Computed values

At the DFT (r2SCAN) level, orthorhombic Ca<sub>2</sub>LaPt (Cmcm) shows a mean Bader basin volume (Ca) of 18.8 Å³, a mean Bader basin volume (La) of 46.1 Å³ and a mean Bader basin volume (Pt) of 44.9 Å³.